Simulation summary

ordered Sn0.25Ge0.375Si0.375 (space group P1, no. 1), Sb-on-Sn substitution (Sb_{Sn}) (next to 3 Si and 1 Sn), substituted fraction x = 1/8
functional: MACE-MPA-0 (machine-learned potential)
substitution energy: 0.02 eV